Simulation summary

formula, symmetry, case, theory, binding energy of the complex (positive = bound) for EF at the VBM [eV], binding energy of the complex (positive = bound) for EF at midgap [eV], binding energy of the complex (positive = bound) for EF at the CBM [eV], binding energy of the complex (positive = bound) for neutral pair from neutral constituents [eV]
C, Fd-3m, complex of a substitutional Si atom and a substitutional Si atom (SiC–SiC), HSE06 hybrid DFT, -2.60, -2.95, -2.63, -2.95